DFT results

An O atom (bonded to 4 In; to 3 In without the defect; 2.40 Å from the defect) at an O vacancy holding one H (charge +1; as H on metal; the missing O was bonded to 2 In and 1 Zn; nearest metals In at 1.9 Å, In at 2.0 Å, In at 3.2 Å, Zn at 3.4 Å and In at 3.4 Å) in a-InGaZnO$_{4}$ (low density, 5.53 g/cc) was studied in r²SCAN (remark: such values missed their lab check; a learned potential made the glass; includes a lasting rearrangement of the glass), where its ¹⁷O quadrupolar coupling constant C_Q equals -2.46 MHz and its quadrupolar asymmetry parameter η$_{Q}$ equals 0.32.